| compound | system | theory | remark | result |
|---|---|---|---|---|
| clean Ru(0001) surface | reaction CoCp2 → C10H9Co* + H* (by C-H scission; CoCp2 = bis(cyclopentadienyl)cobalt) at a full inhibitor layer of acetylacetone (enol) (bound by Hacac → C5H7O2* + ½ H2; 2.5 per nm²), 1.57 nm² surface unit cell | r²SCAN+rVV10 | an unconfirmed saddle; the inhibitors move aside, over an unknown barrier | Bader partial charge on the reacting C atom in the transition-state structure -0.29 e; Bader partial charge on the reacting H atom in the transition-state structure -0.02 e |
| amorphous Si3N4 with 4.3 NH2 and 4.3 NH per nm² | reaction C8H18O3P* + H2 → OctPO3H2 + H* at a full inhibitor layer of octylphosphonic acid (bound by OctPO3H2 + NH2* → PC8H18O3* + NH3; 4.3 per nm²), 1.16 nm² cell | HSE06-D3(BJ)//r²SCAN+rVV10 | r2SCAN+rVV10 missed its lab check on layers' densities and losses; its edge-sharing tetrahedra may be unusually reactive; one patch of a glass that a learned potential made; the slab has a lower form | apparent activation energy relative to the separated reactants 2.62 eV; largest barrier from any local minimum along the path 2.35 eV; adsorbed-product state energy with respect to the isolated reactants 1.01 eV; ΔE, separated reactants → separated products 3.20 eV; E<sub>des</sub> of the gaseous product 2.19 eV |